First-principles data

- MgTaRuIr (F-43m): r2SCAN meta-GGA bulk modulus 234 GPa
- BaPdO3 (P63/mmc): PBE0 calculated band gap 3.89 eV
- FeTaTeSe2 (Pm): r2SCAN+D3(BJ) (remark: not the ground state) density 7.331 g/cm³, mean distance to the nearest neighbour 2.519 Å, lattice constant a 7.130 Å, lattice constant b 3.571 Å, lattice constant c 9.788 Å, β of the conventional cell 108.3 °
- TaNbCu2Si4 (P4mm): PET-OMAD-S (machine-learned potential) formation energy -0.47 eV/atom